At the r2SCAN+rVV10 level, the band of the Si-O stretch of OH bonded to Si (mixed with the motion of the slab's own bonds; the higher in wavenumber of 2 such; one mode per cell) at the reacting site after the step Ge-O-H* + HfCl4 → Ge-O-HfCl3* + HCl (earlier: GeCl4 binds at O-H and loses Cl as HCl, then H2O replaces the grafted group's Cl with OH, releasing HCl (three times)) on α-cristobalite SiO2(101) with 4.9 single silanols per nm² (1.6 nm² cell) (remark: such values missed their lab check in r2SCAN+rVV10; the product may have lower forms) shows a wave number (harmonic) of 985 cm⁻¹ and a harmonic frequency with H replaced by D of 965 cm⁻¹.

At the rev-vdW-DF2 level, the band of the As-H stretch of AsH2 bonded to Si (the higher in wavenumber of 2 such; one mode per cell) at the reacting site after the step AsH3(g) → AsH2* + H* (at the two atoms of one dimer (bare Si and bare C)) on bare silicon (001) surface with a 2×1 reconstruction (computational cell 2.4 nm² in area) (remark: the product may have lower forms) shows a wave number (harmonic) of 2074 cm⁻¹.

At the RPBE at r2SCAN's lattice level, a H interstitial next to a S-on-P substitution in zinc-blende gallium monophosphide (charge 0, C3v symmetry, local vibrational mode: the highest of 3 found about its light atoms, mainly a stretch of Ga-H) shows a vibrational wavenumber in the harmonic approximation using a cell with 64 sites and a single k point of 1580 cm⁻¹.

According to r2SCAN+rVV10, the band of the bend of OH bonded to three Al (the 4th highest in wavenumber of 4 such; 2 modes per cell) at the reacting site after the step O-H* + SiMe3(NMe2) → O-SiMe3* + HNMe2 on hydroxylated (1-102) surface of α-Al2O3 at OH coverages of 4.1 nm⁻² (terminal) and 4.1 nm⁻² (bridging) (computational cell 1.2 nm² in area) (remark: such values missed their lab check in r2SCAN+rVV10; the product may have lower forms) has an intensity-weighted mean harmonic frequency of 1076 cm⁻¹ and a harmonic frequency with H replaced by D of 774 cm⁻¹.

At the DFT-r2SCAN level, substitutional N next to substitutional In in diamond-cubic germanium in Fd-3m (at the measured lattice, charge 0, C3v symmetry, local vibrational mode: the 2nd highest of 2) shows a wave number within the harmonic approximation of 408 cm⁻¹, a vibrational wavenumber in the harmonic approximation using a cell with 64 sites and a single k point of 415 cm⁻¹ and a harmonic vibrational frequency with the defect's ¹⁴N replaced by ¹⁵N of 396 cm⁻¹.

At the r2SCAN+rVV10 level, a gain peak (mostly the symmetric N-H stretch of weakly hydrogen-bonded NH2 bonded to Si) in the infrared difference spectrum (after less before, reacting groups only, field normal to the surface, 20 cm-1 line width) of the step N-H* + HfCl4 → N-HfCl3* + HCl on a-Si3N4 surface model with NH2 and NH terminations (areal densities of 4.3 and 4.3 nm⁻², respectively) (computational cell 1.2 nm² in area) (remark: such values missed their lab check in r2SCAN+rVV10; one small patch, and a learned potential made the glass; the product may have lower forms) shows a wave number (harmonic) of 3446 cm⁻¹.

According to r2SCAN+rVV10, a gain peak (mostly the antisymmetric deformation of CH3 bonded to N; the lower in wavenumber of 2 such) in the infrared difference spectrum (after less before, reacting groups only, field normal to the surface, 20 cm-1 line width) of the step Si-H* + Hf(NMe2)4 → Si-Hf(NMe2)3* + HNMe2 on (0001) face of 4H-SiC with each surface silicon capped by a single hydrogen atom (computational cell 1.0 nm² in area) (remark: the product may have lower forms) has a wave number (harmonic) of 1466 cm⁻¹.

According to r2SCAN+rVV10, a loss peak (mostly the O-H stretch of weakly hydrogen-bonded OH bonded to two Zn) in the infrared difference spectrum (after less before, reacting groups only, field normal to the surface, 20 cm-1 line width) of the step O-H* + O-MoO2Cl* → (O)2MoO2* + HCl (earlier: MoO2Cl2 binds at O-H and loses Cl as HCl) on amorphous InGaZnO4 with 6.9 OH per nm² (1.2 nm² cell) (remark: such values missed their lab check in r2SCAN+rVV10; one small patch, and a learned potential made the glass; the product may have lower forms) has a wave number (harmonic) of 3728 cm⁻¹.

According to HSE06 at r2SCAN's lattice, Mn on Ga's site next to interstitial Be in wurtzite GaN in P63mc (charge +2, Cs symmetry, local vibrational mode: the 2nd highest of 7) has a wave number within the harmonic approximation of 836 cm⁻¹.

According to DFT-PBEsol, the band of the bend of CH bonded to two C and Co (the 2nd highest in wavenumber of 6 such; one mode per cell) at the reacting site after the step CoCp(CO)2 → Co(C5H5)(CO)* + CO* on bare Ru(0001) (1.0 nm² cell) (remark: such values missed their lab check in r2SCAN+rVV10; the product may have lower forms) has a wave number (harmonic) of 1219 cm⁻¹.

According to rev-vdW-DF2, the band of the antisymmetric deformation of CH3 bonded to C (2 modes per cell) at the reacting site after the step O-H* + Ru(EtCp)(dmpd) → O-Ru(EtCp)* + Hdmpd (dmpd = 2,4-dimethylpentadienyl) on hydroxylated monoclinic HfO2(-111) slab carrying 2.3 bridging and 2.3 terminal OH groups per square nanometer (computational cell 1.3 nm² in area) (remark: such values missed their lab check in r2SCAN+rVV10; the product may have lower forms) has an intensity-weighted mean harmonic frequency of 1450 cm⁻¹.

According to r2SCAN+rVV10, the band of the O-H stretch of weakly hydrogen-bonded OH bonded to three Mg (2 modes per cell) at the reacting site after the step O-H* + Hf(NMe2)4 → O-Hf(NMe2)3* + HNMe2 on hydroxylated MgO(111) with 13.1 bridging OH groups per nm² (computational cell 0.9 nm² in area) (remark: such values missed their lab check in r2SCAN+rVV10; the product may have lower forms) has an intensity-weighted mean harmonic frequency of 3892 cm⁻¹ and a harmonic frequency with H replaced by D of 2833 cm⁻¹.